Simulation summary

Compound  System  Theory  Remark  Result
amorphous In-Ga-O with In:Ga = 1:1  O atom (bonded to 2 In and 1 Ga; 3.88 Å from the defect) at interstitial H (charge -1; as a hydroxyl; nearest metals Ga at 2.6 Å, In at 2.6 Å, In at 2.6 Å, Ga at 3.1 Å and In at 3.2 Å)  HSE06 on r²SCAN geometries  such values missed their lab check; a learned potential made the glass; it may ionize in a larger cell; metals trap two of the electrons, and in HSE06 such forms are almost never as stable as charge +1; includes a lasting rearrangement of the glass  ¹⁷O quadrupolar coupling constant C_Q 4.59 MHz
amorphous Ga-Zn oxide (Ga:Zn = 1:1)  O atom (neighbours Ga at 1.85 Å (which has 4 O), Zn at 1.89 Å (4 O), Zn at 1.98 Å (4 O), Ga at 2.17 Å (5 O); 2.5 Å from the defect) at interstitial H (charge -1; as H on metal; nearest metals Ga at 1.6 Å, Zn at 2.2 Å, Ga at 2.5 Å, Zn at 2.9 Å and Zn at 3.0 Å)  HSE06 on r²SCAN geometries  such values missed their lab check; a learned potential made the glass; usually not the lowest form at this charge  ¹⁷O quadrupolar coupling constant C_Q -2.19 MHz; asymmetry η$_{Q}$ of the quadrupole coupling tensor 0.65
amorphous Ga$_{2}$O$_{3}$  O atom (bonded to 3 Ga at 1.82 to 1.93 Å) (the higher in coupling of 2 such), defect-free, melt-quenched sample 7  HSE06 on r²SCAN geometries  such values missed their lab check; a learned potential made the glass  ¹⁷O quadrupolar coupling constant C_Q 6.35 MHz
amorphous In-Zn oxide (In:Zn = 2:1)  O atom (bonded to 2 In and 2 Zn; 3.89 Å from the defect) at an O vacancy (charge +2; the missing O was bonded to 4 In; nearest metals In at 2.4 Å, In at 2.4 Å, In at 2.7 Å, In at 2.9 Å and Zn at 3.6 Å)  LAK on r²SCAN geometries  such values missed their lab check; a learned potential made the glass  ¹⁷O quadrupolar coupling constant C_Q -2.21 MHz
amorphous In-Ga-Zn oxide (In:Ga:Zn = 2:1:3)  O atom (bonded to 2 Ga and 1 Zn; 2.60 Å from the defect) at an O vacancy holding two H (charge 0; as two H on metals; the missing O was bonded to 2 In and 2 Zn; nearest metals In at 2.2 Å, In at 2.2 Å, Zn at 2.4 Å, Zn at 3.1 Å and Zn at 3.1 Å)  HSE06 on r²SCAN geometries  such values missed their lab check; a learned potential made the glass  ¹⁷O quadrupolar coupling constant C_Q 6.25 MHz
amorphous In-Zn-O with In:Zn = 1:5  O atom (bonded to 4 Zn; 3.82 Å from the defect) at interstitial H (charge -1; as a hydroxyl; nearest metals Zn at 2.3 Å, Zn at 2.5 Å, Zn at 2.5 Å, Zn at 2.5 Å and In at 2.8 Å)  r2SCAN meta-GGA  such values missed their lab check; a learned potential made the glass; it may ionize in a larger cell; metals trap two of the electrons, and in HSE06 such forms are almost never as stable as charge +1; includes a lasting rearrangement of the glass  ¹⁷O quadrupolar coupling constant C_Q -2.01 MHz; asymmetry η$_{Q}$ of the quadrupole coupling tensor 0.80
amorphous phase of In-Ga-Zn-O with 2:3:1 cation stoichiometry  O atom (bonded to 3 In; to 4 In without the defect; 1.86 Å from the defect) at an O vacancy (charge +2; the missing O was bonded to 4 In; nearest metals In at 2.0 Å, In at 2.3 Å, In at 2.3 Å, In at 2.4 Å and Ga at 3.8 Å)  LAK on r²SCAN geometries  such values missed their lab check; a learned potential made the glass; includes a lasting rearrangement of the glass  ¹⁷O quadrupolar coupling constant C_Q 5.92 MHz
amorphous In-Zn-O with In:Zn = 5:1  O atom (bonded to 4 In at 2.08 to 2.37 Å), defect-free, melt-quenched sample 4  r2SCAN meta-GGA  such values missed their lab check; a learned potential made the glass  ¹⁷O quadrupolar coupling constant C_Q 3.30 MHz; asymmetry η$_{Q}$ of the quadrupole coupling tensor 0.65
amorphous In-Zn oxide (In:Zn = 1:1)  O atom (bonded to 3 In and 1 Zn at 1.99 to 2.20 Å), defect-free, quenched sample 5  r2SCAN meta-GGA  such values missed their lab check; a learned potential made the glass; the sign means little, as η is near 1  ¹⁷O quadrupolar coupling constant C_Q 1.46 MHz; asymmetry η$_{Q}$ of the quadrupole coupling tensor 0.94
amorphous phase of In-Ga-Zn-O with 1:3:2 cation stoichiometry  O atom (bonded to 3 Ga; 3.04 Å from the defect) at an O vacancy (charge 0; the missing O was bonded to 2 Ga and 1 Zn; nearest metals Ga at 1.5 Å, Ga at 1.5 Å, Zn at 2.0 Å, Ga at 2.9 Å and Zn at 3.5 Å)  r2SCAN meta-GGA  such values missed their lab check; a learned potential made the glass  ¹⁷O quadrupolar coupling constant C_Q 5.89 MHz; asymmetry η$_{Q}$ of the quadrupole coupling tensor 0.40
a-InGaZnO$_{4}$ (cooling rate 3 K/ps)  O atom (bonded to 1 In and 3 Zn; 3.78 Å from the defect) at interstitial H (charge -1; as a hydroxyl; nearest metals Ga at 2.3 Å, Zn at 2.4 Å, Zn at 2.5 Å, Zn at 2.6 Å and In at 2.6 Å)  r2SCAN meta-GGA  such values missed their lab check; a learned potential made the glass; it may ionize in a larger cell; metals trap two of the electrons, and in HSE06 such forms are almost never as stable as charge +1  ¹⁷O quadrupolar coupling constant C_Q 2.26 MHz; asymmetry η$_{Q}$ of the quadrupole coupling tensor 0.83
amorphous Ga-Zn-O with Ga:Zn = 5:1  O atom (bonded to 3 Ga; 2.53 Å from the defect) at interstitial H (charge -1; as H on metal; nearest metals Ga at 1.6 Å, Ga at 1.6 Å, Ga at 2.9 Å, Ga at 3.0 Å and Ga at 3.3 Å)  HSE06 on r²SCAN geometries  such values missed their lab check; a learned potential made the glass; usually not the lowest form at this charge  ¹⁷O quadrupolar coupling constant C_Q 5.44 MHz
amorphous In-Ga-O with In:Ga = 1:5  O atom (bonded to 3 Ga at 1.82 to 1.93 Å), defect-free, melt-quenched sample 8  r2SCAN meta-GGA  such values missed their lab check; a learned potential made the glass  ¹⁷O quadrupolar coupling constant C_Q 5.62 MHz; asymmetry η$_{Q}$ of the quadrupole coupling tensor 0.41
amorphous phase of In-Ga-Zn-O with 5:1:3 cation stoichiometry  O atom (bonded to 3 In; 2.70 Å from the defect) at an O vacancy holding two H (charge 0; as two H on metals; the missing O was bonded to 2 In and 2 Zn; nearest metals In at 2.1 Å, Zn at 2.3 Å, In at 2.4 Å, Zn at 2.6 Å and Zn at 3.7 Å)  r2SCAN meta-GGA  such values missed their lab check; a learned potential made the glass  ¹⁷O quadrupolar coupling constant C_Q 4.92 MHz; asymmetry η$_{Q}$ of the quadrupole coupling tensor 0.31
amorphous phase of In-Ga-Zn-O with 3:1:1 cation stoichiometry  O atom (bonded to 2 In and 1 Ga; 3.24 Å from the defect) at an O vacancy (charge 0; the missing O was bonded to 4 In; nearest metals In at 1.8 Å, In at 2.1 Å, In at 2.4 Å, In at 2.6 Å and In at 3.8 Å)  LAK on r²SCAN geometries  such values missed their lab check; a learned potential made the glass  ¹⁷O quadrupolar coupling constant C_Q 4.18 MHz
amorphous Ga-Zn oxide (Ga:Zn = 1:5)  O atom (bonded to 5 Zn; 2.87 Å from the defect) at an O vacancy (charge 0; the missing O was bonded to 4 Zn; nearest metals Zn at 1.5 Å, Zn at 1.7 Å, Zn at 2.4 Å, Zn at 2.9 Å and Zn at 3.0 Å)  HSE06 on r²SCAN geometries  such values missed their lab check; a learned potential made the glass; includes a lasting rearrangement of the glass  ¹⁷O quadrupolar coupling constant C_Q -3.23 MHz